Calculated properties

At the DFT-LDA level, the (100) surface plane of U2Ir2Sn intermetallic in P4/mbm, #127 (7.6 Å slab) shows a density of electronic states g(E) within roughly 0.2 eV on either side of the Fermi level of 2.462 states/eV per atom, a degree of spin polarisation around E_F of 62.50 % and a max. atomic spin moment m_s of 1.714 μB.
According to r²SCAN+D3(BJ), a two-dimensional structure of ZnPbSeTe in P3m1, #156 (2-layer-thick film) has an electron effective mass of 0.12 m_0.
According to PET-OMat-S+D3(BJ) (machine-learned potential), ZrSnS4 (zirconium tin sulfide) in C2/c, #15 has a cell volume per atom of 22.4 A^3/atom.
According to vdW-DF2, the (100) surface plane of Co4Ni3 intermetallic in Immm, #71 (4.9 Å slab) has a calculated E_g of 0.00 eV.
According to r2SCAN meta-GGA, an antimony substitutional on germanium (next to 2 Ge and 2 Sn) in ordered Sn0.375Ge0.625 in P-4m2, #115 (1 out of 20) has a cell length a of 4.294 angstrom, a lattice parameter c of 12.10 angstrom, an average nearest-neighbor distance at the 4-coordinate dopant site of 2.771 angstrom and a lattice volume change on a per-atom basis of 2.188 %.
At the GGA-PBEsol level, Cs2ThBr6 (cesium thorium bromide) in Fm-3m, #225 shows an E_f of -1.98 eV per atom.
According to PET-OMat-S (machine-learned potential), HfAuIn in I4/mmm has a cell volume per atom of 22.3 A^3/atom.
At the GGA-PBEsol level, a neutral vacancy on the palladium sublattice in BaPtPdIn2 intermetallic in P4/nmm, #129 (supercell size: 30 atoms, reference: pure elements) shows a defect formation energy of 0.95 eV.